At the r2SCAN meta-GGA level, a rhombohedral CdSiCTe(11-20) slab [R3m] (3.9-Å-thick slab) shows an average nearest-neighbour interatomic distance of 2.034 Å, a film thickness measured between the outermost atomic centers of 2.156 Å and a shortest nearest-neighbor distance of 1.726 Å.
According to DFT (PBEsol), monoclinic Mo$_{2}$ZrTi$_{2}$N$_{5}$ [C2/m] has a formation enthalpy of -1.3 eV per atom.
At the DFT (PBE) level, Sb substituting for Sn in Si2GeSn [P3m1] (1 in 9) shows an energy of substitution of 0.4 eV.
At the r2SCAN meta-GGA level, PtPdSi2 [Pmc21] shows a formation enthalpy of -0.6 eV per atom.
At the DFT (PBE) level, trigonal Mg$_{6}$S$_{3}$Te$_{2}$Se [P31m] shows a volume of 27 Å3/atom.
At the revPBE+D3(BJ) level, a two-dimensional (2D) nanosheet of trigonal ordered SbCl$_{1.5}$I$_{1.5}$ [P31m] (layer number N = 1) shows a calculated direct gap E$_{g}$,dir of 2.553 eV.
According to PET-OMat-S (machine-learned potential), trigonal In$_{2}$GaPAs$_{2}$ [P3m1] has a shear modulus (VRH average) of 28.69 GPa, a Hill-averaged Young's modulus of 73.01 GPa, a single-crystal elastic constant C11 of 93.81 GPa, a single-crystal elastic constant C12 of 33.88 GPa, a single-crystal elastic constant C13 of 29.05 GPa and a single-crystal elastic constant C33 of 109.9 GPa.
According to DFT-LDA, a δ-Ni$_{2}$Al$_{3}$(10-10) slab (10.5-Å-thick slab) has a calculated bandgap of 0.0 eV.
At the DFT (PBEsol) level, monoclinic ordered Ta$_{0.5}$Nb$_{1.5}$VC$_{3}$ [C2/m] shows a lattice parameter along the a axis of 10.18 Å, a lattice parameter b of 3.084 Å and a unit cell dimension c of 8.701 Å.
At the DFT (PBE) level, CaSbAsO6 [P312] (remark: doubtful: it includes the strain energy of another functional's geometry) shows a mixing energy relative to CaSb$_{2}$O$_{6}$ and CaAs$_{2}$O$_{6}$ in the P-31m structure of 16.42 meV per atom.
At the DFT (PBE) level, orthorhombic ordered Zr$_{0.5}$Ti$_{0.5}$Si$_{2}$ [F222] shows a volume of 16 Å3/atom.
At the PW91 level, orthorhombic ordered Mg$_{0.5}$Zn$_{0.5}$O [Cmmm] shows a mixing energy relative to ZnO and MgO in the P42/mnm structure of -5.186 meV per atom.
At the HSE06 hybrid DFT level, Sc on the Hf site (site 2 of 2) in tetragonal ordered Hf$_{0.75}$Zr$_{0.25}$O$_{2}$ [P-42m] (on 1 of 6 sublattice sites) (remark: doubtful) shows a total spin moment m$_{s}$ of the cell of 1 Bohr magnetons.
When GaAs (F-43m) is measured, the electron affinity is 4.07 eV (300 K). According to HSE06 hybrid DFT, a wurtzite GaAs(11-20) slab (10.0-Å-thick slab) has an electron affinity (EA) of 3.6 eV.
At the PET-OMAD-S (machine-learned potential) level, a trigonal Mg$_{3}$SSe$_{2}$(11-20) slab [P3m1] (8.3-Å-thick slab) shows a surface energy per unit area of 0.5 J/m^2.
According to DFT-LDA, a rhombohedral NiFe(10-10) slab [R-3m] (5.1-Å-thick slab) (remark: doubtful: it includes the strain energy of another functional's geometry) has a surface energy per unit area of 3.1 J/m^2.